crystal & case & method & remark & energy of the transition state with respect to the separated reactants [eV] \\
\hline
bare Cu(100) & reaction HfCp(NMe2)3 → Hf(C5H5)(NMe2)2* + NMe2* (HfCp(NMe2)3 = (cyclopentadienyl)tris(dimethylamido)hafnium), 1.01 nm² cell & r²SCAN+rVV10 & this method missed its lab check on barriers; crowded by its periodic images & -1.17 \\